DFT results

| compound | symmetry | system | measured | functional | remark | result |
|---|---|---|---|---|---|---|
| Cu3Au-type InPt3 | - | (311) surface, 7.2 Å film | bulk InPt3 (Cu3Au type, Pm-3m): band gap = 0 eV (a metal, no gap) | HISS | - | calculated electronic band gap 0.00 eV |
| Nb2CP | #194 | V_Nb^× defect, 32-atom cell, from the pure elements | - | PBEsol | - | formation energy E_f 4.01 eV |
| ScGe2 (scandium digermanide) | #11 | - | - | PET-MAD-S 1.6 (machine-learned potential) | - | K_0 81 GPa |
| wurtzite ZnTe | P63mc | P substituting for Te, 1 in 18 | - | r2SCAN+SOC | doubtful: it includes the strain energy of another functional's geometry | ΔE_sub 1.07 eV |